Calculations on Ba2ZrF8 (space group Pnma) with DFT-r2SCAN yield a pressure coefficient of the band gap dE_g/dP of 29.1 meV/GPa, a theoretical bandgap volume deformation potential αV of -1.53 eV, a theoretical volume deformation potential of the minimum direct band gap of -1.51 eV and a bulk modulus of 52.4 GPa.
Calculations on SrCa6O(PO4)4 (space group R-3m) with DFT-r2SCAN yield a pressure coefficient of the band gap dE_g/dP of 43.9 meV/GPa, a theoretical bandgap volume deformation potential αV of -4.36 eV, a theoretical volume deformation potential of the minimum direct band gap of -4.33 eV and a bulk modulus of 99.5 GPa.
With r2SCAN+U, we obtain for BaCoO3 (space group Cmcm) a pressure coefficient of the band gap dE_g/dP of -8.2 meV/GPa, a theoretical bandgap volume deformation potential αV of 0.45 eV, a theoretical volume deformation potential of the minimum direct band gap of 0.08 eV, a d ln μ/d ln V of the magnetic moment μ of 0.15 and a bulk modulus of 55.5 GPa.
With r2SCAN+rVV10, we obtain for SrLaAgTe3 (space group Cmcm) a pressure coefficient of the band gap dE_g/dP of -37.7 meV/GPa, a theoretical bandgap volume deformation potential αV of 1.43 eV, a theoretical volume deformation potential of the minimum direct band gap of 0.95 eV and a bulk modulus of 37.9 GPa.
With DFT-r2SCAN, we obtain for Zn4MnS5 (space group Cm) a pressure coefficient of the band gap dE_g/dP of 47.6 meV/GPa, a theoretical bandgap volume deformation potential αV of -3.56 eV, a theoretical volume deformation potential of the minimum direct band gap of -3.56 eV, a d ln μ/d ln V of the magnetic moment μ of 0.12 and a bulk modulus of 74.7 GPa.
With DFT-r2SCAN, we obtain for Cs3CdH5 (space group I4/mcm) a pressure coefficient of the band gap dE_g/dP of -134 meV/GPa, a theoretical bandgap volume deformation potential αV of 1.71 eV, a theoretical volume deformation potential of the minimum direct band gap of 1.71 eV and a bulk modulus of 12.8 GPa.
Calculations on AuScSnSeS2 (space group Cmcm) with DFT-r2SCAN yield a pressure coefficient of the band gap dE_g/dP of -115 meV/GPa, a theoretical bandgap volume deformation potential αV of 5.44 eV, a theoretical volume deformation potential of the minimum direct band gap of 1.84 eV and a bulk modulus of 47.3 GPa.
With r2SCAN+rVV10, we obtain for K2ZnCl4 (space group Pna2_1) a pressure coefficient of the band gap dE_g/dP of 32.6 meV/GPa, a theoretical bandgap volume deformation potential αV of -0.55 eV, a theoretical volume deformation potential of the minimum direct band gap of -0.55 eV and a bulk modulus of 16.8 GPa.